Task: estimate the DFT (PBEsol) result for Ge2SiN4 (R3m) (+4.5% biaxial strain in the (11-20) plane, other dimensions held).
Answer: mean distance to the nearest neighbour 1.925 Å, shortest distance from Ge to its first shell of neighbours 1.923 Å and longest distance from Ge to its first shell of neighbours 2.100 Å